DFT results

r2SCAN+rVV10 gives As1 Pt3 Te4 Y8 [R-3m] a Re ε_r at 633 nm wavelength of 6.2 and an Im(ε) at 633 nm of 2.9.
r2SCAN meta-GGA gives Ca2AuGa3Al4 [P-4m2] a Re ε_r at 633 nm wavelength of 9.8 and an Im(ε) at 633 nm of 24.
r2SCAN meta-GGA predicts that Ta4RhIr3 [Pmmm] has a Re ε_r at 633 nm wavelength of 12 and an Im(ε) at 633 nm of 15.
r2SCAN meta-GGA predicts that Rh5 Ru1 Sc6 [Cmmm] has a Re ε_r at 633 nm wavelength of -6.3 and an Im(ε) at 633 nm of 11.
r2SCAN meta-GGA predicts that Ni2 Rh1 Sc1 [P4/mmm] has a Re ε_r at 633 nm wavelength of 7.4 and an Im(ε) at 633 nm of 25.
r2SCAN meta-GGA gives Al4 Ge2 Pd1 Y1 [R-3m] a Re ε_r at 633 nm wavelength of 17 and an Im(ε) at 633 nm of 22.
r2SCAN meta-GGA gives Ca2Au2In3Al [Cm] a Re ε_r at 633 nm wavelength of -1.6 and an Im(ε) at 633 nm of 22.
r2SCAN meta-GGA predicts that Hf2Pd9Al [P4/mmm] has a Re ε_r at 633 nm wavelength of 16 and an Im(ε) at 633 nm of 38.
r2SCAN meta-GGA gives Ir1 Ti1 Zn1 [P-3m1] a Re ε_r at 633 nm wavelength of 3.7 and an Im(ε) at 633 nm of 27.
r2SCAN+rVV10 predicts that Br1 Hg1 In1 [P4/nmm] has a Re ε_r at 633 nm wavelength of 9.0 and an Im(ε) at 633 nm of 6.7.
r2SCAN meta-GGA gives Ba1 Ga1 Pt2 [P63/mmc] a Re ε_r at 633 nm wavelength of -3.8 and an Im(ε) at 633 nm of 8.3.
r2SCAN meta-GGA gives Co1 Pd2 Pt1 [P4mm] a Re ε_r at 633 nm wavelength of -17 and an Im(ε) at 633 nm of 22.